DFT results

clean (110) surface of tungsten, reaction HfI4 → HfI3* + I* at a full inhibitor layer of trimethoxy(propyl)silane (bound by Si(nPr)(OMe)3 → SiC5H13O2* + CH2O* + ½ H2; 2.0 per nm²), in-plane cell area 1.48 nm² by optB88-vdW//r2SCAN+rVV10 (remark: not checked against measurements; from a constrained structure, not a true saddle; the inhibitors move aside, over an unknown barrier) → transition-state energy (relative to the separated reactants) -0.36 eV, activation barrier (from the adsorbed state) 0.56 eV, shift of the transition-state energy by the inhibitor (inhibited less uninhibited surface, each at its best site) 4.11 eV
C$_{96}$H$_{54}$ model of a-C:H at 36 at% H, reaction C=C + HF → C(F)-CH of one molecule with one C=C bond, at one 1.35 Å bond picked as typical, with the attacked C bonded to 3 C, and the double bond's other C to 1 H and 2 C at angles of 120° and 124° to the bond by r2SCAN on r2SCAN+rVV10 geometries (remark: barely checked against measurements; the glass is a bond-switching model; probably about 0.2 eV too low, to judge by coupled cluster on molecules) → transition-state energy (relative to the free gas and the empty glass) 1.89 eV, activation barrier (from the molecule's lowest state beside the bond) 2.15 eV
methylated amorphous SiO$_{2}$ with 2.8 Si-CH$_{3}$/nm² and 1.4 OH/nm² (model of SiOCH), reaction O-H* + Ru(tmm)(CO)3 → O-Ru(CO)3(tmm·H)* (Ru(tmm)(CO)3 = tricarbonyl(trimethylenemethane)ruthenium) at a full inhibitor layer of butylphosphonic acid (bound by BuPO3H2 + OH* → PC4H10O3* + H2O; 0.7 per nm²), in-plane cell area 1.45 nm² by HSE06-D3(BJ)//r2SCAN+rVV10 (remark: not checked against measurements; one patch of a glass that a learned potential made; the slab may have a lower form) → transition-state energy (relative to the separated reactants) 0.93 eV, activation barrier (from the adsorbed state) 1.60 eV, shift of the transition-state energy by the inhibitor (inhibited less uninhibited surface, each at its best site) 0.49 eV, reaction energy (from the separated reactants to the adsorbed products) -0.09 eV
amorphous Si3N4 with 4.3 NH2 and 4.3 NH per nm², reaction [C5H7O2]* + HfCp2Cl2 → Cl* + [C5H7O2]Hf(C5H5)2Cl (HfCp2Cl2 = dichlorobis(cyclopentadienyl)hafnium) at a full inhibitor layer of acetylacetone (enol) (bound by Hacac + NH2* → C5H7O2* + NH3; 3.4 per nm²), less one molecule per cell,, 1.16 nm² cell by HSE06-D3(BJ)//r2SCAN+rVV10 (remark: not checked against measurements; a higher saddle may lie on the way; from a constrained structure, not a true saddle; its edge-sharing tetrahedra may be unusually reactive; one patch of a glass that a learned potential made; the slab has a lower form) → transition-state energy (relative to the separated reactants) 2.96 eV, activation barrier (from the adsorbed state) 3.96 eV
OH-covered wurtzite CoO(0001) (5.7 bridging OH/nm²) as a model for the native oxide on Co, reaction Ru(EtCp)2 → C14H17Ru* + H* (by C-H scission; Ru(EtCp)2 = bis(ethylcyclopentadienyl)ruthenium) at a full inhibitor layer of butanethiol (bound by BuSH + OH* → C4H9S* + H2O; 5.7 per nm²), in-plane cell area 1.40 nm² by rev-vdW-DF2//r2SCAN+rVV10 (remark: not checked against measurements; from a constrained structure, not a true saddle; this method nearly closes the oxide's gap) → transition-state energy (relative to the separated reactants) 6.33 eV, activation barrier (from the adsorbed state) 6.78 eV, shift of the transition-state energy by the inhibitor (inhibited less uninhibited surface, each at its best site) 6.13 eV
bare Ru(0001), reaction [C6H13S]* + HfCl4 → Cl* + [C6H13S]HfCl3* at a full inhibitor layer of hexanethiol (bound by HexSH → C6H13S* + ½ H2; 5.7 per nm²), less one molecule per cell,, 1.57 nm² cell by optB88-vdW//r2SCAN+rVV10 (remark: not checked against measurements; the top may be a constrained point on the way into the layer) → transition-state energy (relative to the separated reactants) 0.12 eV
clean (111) surface of copper, reaction HfCp(NMe2)3 → Hf(C5H5)(NMe2)2* + NMe2* (HfCp(NMe2)3 = (cyclopentadienyl)tris(dimethylamido)hafnium) at a full inhibitor layer of 1-octanethiol (bound by OctSH → C8H17S* + ½ H2; 6.1 per nm²), less one molecule per cell,, in-plane cell area 1.48 nm² by rev-vdW-DF2//r2SCAN+rVV10 (remark: not checked against measurements; a lower path may exist; a surface atom is drawn up, over an unknown barrier; an inhibitor lifts off the surface, over an unknown barrier; from a constrained structure, not a true saddle; includes a rearrangement of the surface; the inhibitors move aside, over an unknown barrier) → transition-state energy (relative to the separated reactants) 6.66 eV, activation barrier (from the adsorbed state) 7.17 eV, shift of the transition-state energy by the inhibitor (inhibited less uninhibited surface, each at its best site) 6.85 eV
amorphous Zr2Al2O7, reaction Al-O + NH3 → Al-NH2 + H-O of one molecule with one Al-O bond, at one 1.78 Å bond picked as typical, with the attacked Al bonded to 5 O, and the leaving O to 2 Al and 1 Zr at angles of 95° and 136° to the bond by rev-vdW-DF2 on r2SCAN+rVV10 geometries (remark: barely checked against measurements; a learned potential made the glass; other bonds change too; probably about 0.2 eV too low, to judge by coupled cluster on molecules; the search is unsure in glasses with a metal; the attacked bond doesn't fully break; includes a lasting rearrangement of the glass) → transition-state energy (relative to the free gas and the empty glass) 3.07 eV
pristine TiN(100), reaction [C5H7O2]* + Ru(EtCp)2 → EtCp* + [C5H7O2]Ru(EtCp)* (Ru(EtCp)2 = bis(ethylcyclopentadienyl)ruthenium) at a full inhibitor layer of acetylacetone (enol) (bound by Hacac → C5H7O2* + ½ H2; 3.4 per nm²), in-plane cell area 1.78 nm² by rev-vdW-DF2//r2SCAN+rVV10 (remark: not checked against measurements; a structure isn't fully relaxed; a surface atom is drawn up, over an unknown barrier; from a constrained structure, not a true saddle; its electronic state is in doubt) → transition-state energy (relative to the separated reactants) 7.56 eV, activation barrier (from the adsorbed state) 8.09 eV
amorphous Al$_{2}$O$_{3}$ with 7.2 OH per 100 Å² of surface, reaction O-H* + SiH3(nBu) → O-SiH2(nBu)* + H2 (SiH3(nBu) = butylsilane), in-plane cell area 1.11 nm² by ωB97M-V//r2SCAN+rVV10 (remark: r2SCAN+rVV10 missed its lab check on barriers; a higher saddle may lie on the way; one patch of a glass that a learned potential made; the slab has a lower form) → transition-state energy (relative to the separated reactants) 0.22 eV
hydroxylated monoclinic HfO$_{2}$($\bar{1}$11) with 2.3 terminal and 2.3 bridging OH/nm², reaction Mo(CO)6 → Mo(CO)5* + CO (neutral ligand's displacement), in-plane supercell area 1.31 nm² by HSE06-D3(BJ)//r2SCAN+rVV10 (remark: not checked against measurements; the barrier may be largely the molecule's release from another site) → transition-state energy (relative to the separated reactants) 0.20 eV, reverse barrier (from the adsorbed products) 0.77 eV
OH-covered Cu$_{2}$O(100) (5.6 bridging OH per nm²), a model for native Cu oxide, reaction Ru(tmm)(CO)3 → Ru(tmm)(CO)2* + CO (Ru(tmm)(CO)3 = tricarbonyl(trimethylenemethane)ruthenium) at a full inhibitor layer of 3-hexyne (bound by hexyne + H* → C6H11*; 2.8 per nm²), in-plane cell area 1.43 nm² by HSE06-D3(BJ)//r2SCAN+rVV10 (remark: not checked against measurements; a higher saddle may lie on the way; an unconfirmed saddle) → transition-state energy (relative to the separated reactants) 2.31 eV, activation barrier (from the adsorbed state) 2.80 eV, shift of the transition-state energy by the inhibitor (inhibited less uninhibited surface, each at its best site) 1.28 eV